At the RPBE level, a neutral Te vacancy in a sheet of GaTe (36-atom cell) (remark: doubtful) shows a conduction band minimum below the vacuum level of 4.24 eV. At the r2SCAN+rVV10 level, a 2D sheet of gallium monoselenide (GaSe) [P-6m2, No. 187] (1 layer) shows a conduction band minimum below the vacuum level of 3.65 eV. As measured, GaSe (phase not stated) has an electron affinity of 3.35 eV. At the PW91 level, a (110)-oriented slab of disilicon dinitride oxide (Si2N2O) (about 9 Å thick) shows a conduction band minimum below the vacuum level of 3.09 eV. According to revPBE, the (11-20) surface of GaAl2P3 [P3m1] (3.9 Å film) has a conduction band minimum below the vacuum level of 3.51 eV. According to HSE06@PBE, the (010) facet of Cd3SeTe2 [Imm2, No. 44] (13.8 Å film) has a conduction band minimum below the vacuum level of 4.08 eV. According to rev-vdW-DF2, a 2D sheet of Bi4Sb2S9 has a conduction band minimum below the vacuum level of 5.41 eV. According to PBE+D3(BJ), a 2D sheet of BiSbSTe2 [R3m, No. 160] (2 layers) (remark: doubtful) has a conduction band minimum below the vacuum level of 4.01 eV. At the HSE06+D3(BJ)-ATM level, the (111) facet of cuprite-type disilver oxide [Pn-3m, No. 224] (10.7 Å film) shows a conduction band minimum below the vacuum level of 3.91 eV. At the PBE level, the (11-20) surface of SrGeMoO6 [P312] (5.2 Å film) shows a conduction band minimum below the vacuum level of 4.95 eV. According to HSE06@PBE, the (100) facet of ZnHgCdTe3 [Imm2, No. 44] (4.5 Å film) has a conduction band minimum below the vacuum level of 3.26 eV. According to SCAN, the (110) facet of cubic zinc telluride (8.6 Å film) has a conduction band minimum below the vacuum level of 3.16 eV. When ZnTe (F-43m) is measured, the electron affinity is 3.5 eV (approximate value). According to LAK, the (001) surface of Al4GeO8 [C2/m] (15.2 Å film) has a conduction band minimum below the vacuum level of 3.97 eV.